DFT-r2SCAN gives Y2Cr4Zn3C3 (C2/c) an Y 4d PDOS at E_F (states/eV/Y atom) of 0.37, a Cr 3d PDOS at E_F (states/eV/Cr atom) of 0.66, a Zn 3d PDOS at E_F (states/eV/Zn atom) of 0.008 and a C 2p PDOS at E_F (states/eV/C atom) of 0.15. DFT-r2SCAN predicts that DyRhGe2 (Immm) has a Dy 5d PDOS at E_F (states/eV/Dy atom) of 0.32, a Rh 4d PDOS at E_F (states/eV/Rh atom) of 0.26, a Ge 4s PDOS at E_F (states/eV/Ge atom) of 0.021 and a Ge 4p PDOS at E_F (states/eV/Ge atom) of 0.16. DFT-r2SCAN predicts that Au8In3 (C2/m) has an Au 5d PDOS at E_F (states/eV/Au atom) of 0.079, an In 5s PDOS at E_F (states/eV/In atom) of 0.14 and an In 5p PDOS at E_F (states/eV/In atom) of 0.34. DFT-r2SCAN predicts that CeGd3S4 (C2/m) has a Ce 5d PDOS at E_F (states/eV/Ce atom) of 0.59, a Ce 4f PDOS at E_F (states/eV/Ce atom) of 0.80, a Gd 5d PDOS at E_F (states/eV/Gd atom) of 0.64, a Gd 4f PDOS at E_F (states/eV/Gd atom) of 0.13 and a S 3p PDOS at E_F (states/eV/S atom) of 0.050. DFT-r2SCAN predicts that ZrZn (Pm-3m) has a Zr 4d PDOS at E_F (states/eV/Zr atom) of 0.23 and a Zn 3d PDOS at E_F (states/eV/Zn atom) of 0.004. DFT-r2SCAN predicts that ScZr2Ru4Al (R-3m) has a Sc 3d PDOS at E_F (states/eV/Sc atom) of 0.25, a Zr 4d PDOS at E_F (states/eV/Zr atom) of 0.41, a Ru 4d PDOS at E_F (states/eV/Ru atom) of 0.40 and an Al 3p PDOS at E_F (states/eV/Al atom) of 0.23. DFT-r2SCAN predicts that Ca3MgZn4 (P4/mmm) has a Ca 3d PDOS at E_F (states/eV/Ca atom) of 0.60 and a Zn 3d PDOS at E_F (states/eV/Zn atom) of 0.005. DFT-r2SCAN predicts that AuTi3S6 (R-3) has an Au 5d PDOS at E_F (states/eV/Au atom) of 0.091, a Ti 3d PDOS at E_F (states/eV/Ti atom) of 0.83 and a S 3p PDOS at E_F (states/eV/S atom) of 0.099. DFT-r2SCAN gives Sr9Pb3N2 (P-3m1) a Sr 4d PDOS at E_F (states/eV/Sr atom) of 0.30, a Pb 6s PDOS at E_F (states/eV/Pb atom) of 0.004, a Pb 6p PDOS at E_F (states/eV/Pb atom) of 1.10 and a N 2p PDOS at E_F (states/eV/N atom) of 0.081. DFT-r2SCAN predicts that La6AuIn3 (Pnnm) has a La 5d PDOS at E_F (states/eV/La atom) of 0.61, a La 4f PDOS at E_F (states/eV/La atom) of 0.10, an Au 5d PDOS at E_F (states/eV/Au atom) of 0.038, an In 5s PDOS at E_F (states/eV/In atom) of 0.015 and an In 5p PDOS at E_F (states/eV/In atom) of 0.50. DFT-r2SCAN predicts that RbIn4 (I4/mmm) has an In 5s PDOS at E_F (states/eV/In atom) of 0.039 and an In 5p PDOS at E_F (states/eV/In atom) of 0.29. DFT-r2SCAN gives Y3ScP4 (Cmmm) an Y 4d PDOS at E_F (states/eV/Y atom) of 0.079, a Sc 3d PDOS at E_F (states/eV/Sc atom) of 0.082 and a P 3p PDOS at E_F (states/eV/P atom) of 0.074. DFT-r2SCAN predicts that MoNi4Rh (C2/m) has a Mo 4d PDOS at E_F (states/eV/Mo atom) of 1.02, a Ni 3d PDOS at E_F (states/eV/Ni atom) of 0.76 and a Rh 4d PDOS at E_F (states/eV/Rh atom) of 1.01. DFT-r2SCAN predicts that SrRhPdGe2 (P4/nmm) has a Sr 4d PDOS at E_F (states/eV/Sr atom) of 0.32, a Rh 4d PDOS at E_F (states/eV/Rh atom) of 0.26, a Pd 4d PDOS at E_F (states/eV/Pd atom) of 0.25, a Ge 4s PDOS at E_F (states/eV/Ge atom) of 0.047 and a Ge 4p PDOS at E_F (states/eV/Ge atom) of 0.37. DFT-r2SCAN gives Zr3Co (Cmcm) a Zr 4d PDOS at E_F (states/eV/Zr atom) of 0.93 and a Co 3d PDOS at E_F (states/eV/Co atom) of 0.53. DFT-r2SCAN gives LaNiGe3 (I4mm) a La 5d PDOS at E_F (states/eV/La atom) of 0.17, a La 4f PDOS at E_F (states/eV/La atom) of 0.083, a Ni 3d PDOS at E_F (states/eV/Ni atom) of 0.20, a Ge 4s PDOS at E_F (states/eV/Ge atom) of 0.035 and a Ge 4p PDOS at E_F (states/eV/Ge atom) of 0.17.